* ordered NiSe1.5S0.5, neutral sulfur vacancy (V_S) in a sheet, 36-atom host supercell: hybrid DFT (HSE06) calculated highest occupied to lowest unoccupied eigenvalue gap 0.000 eV
* monoclinic Zn2SnPbAs2Sb2 (C2, monoclinic): r2SCAN+D3(BJ) DOS within ~0.4 eV of E_F 0.103 states/eV per atom
* monoclinic ordered Sc0.875Al0.125N (P2/m, monoclinic), neutral nitrogen vacancy (V_N) (site 1 of 4), 32-atom host supercell: hybrid DFT (HSE06) (remark: doubtful) calculated width of the largest electronic gap close to E_F 0.511 eV
* monoclinic Ti4Ta2C5 (C2/m, monoclinic), (110) slab, 13.3 Å thick film: v2-sregTM E_vac − E_F 3.2 eV